* B1 KF: PBEsol bulk modulus B0 34 GPa; vs experiment: bulk modulus = 30.5 GPa (NaCl structure, 298 K, adiabatic)
* CaSr2NSb [P4/mmm, #123]: PBEsol formation enthalpy -1.04 eV per atom
* Al2CuAg [P3m1, #156]: PBEsol C33 199.0 GPa, C44 32.90 GPa, direction-averaged Drude plasma frequency 6.800 eV, ab-plane unscreened plasma frequency 6.908 eV, Drude plasma energy ħω_p along the c axis 6.580 eV, directionally averaged resistivity–mean free path product 11.13 10⁻¹⁶ Ω m²
* AlBN2 [R3m], -1% biaxial strain in the (11-20) plane: PBE0@PBE calculated energy gap 5.08 eV
* beta′-AgMg: PBEsol bulk modulus B0 74 GPa; vs experiment: bulk modulus = 68.6 GPa (beta', single crystal, 77 K, from single-crystal elastic constants)
* AuScO2 [P6_3/mmc, #194]: LDA calculated lowest direct bandgap 1.845 eV
* fluorite CdF2 [Fm-3m]: PBEsol lattice parameter a 5.377 Å, ρ 6.428 g/cm3, average nearest-neighbor distance ⟨dNN⟩ 2.328 Å, shortest bond length from Cd to its first coordination sphere 2.328 Å, maximum first-shell Cd–neighbour separation r_max 2.328 Å; vs experiment: a = 5.388 Å (cubic), density = 6.382 g/cm³ (293 K, given as specific gravity)
* NaCl: GW (G0W0@PBE) calculated lowest direct bandgap 8.072 eV; vs experiment: band gap = 8.97 eV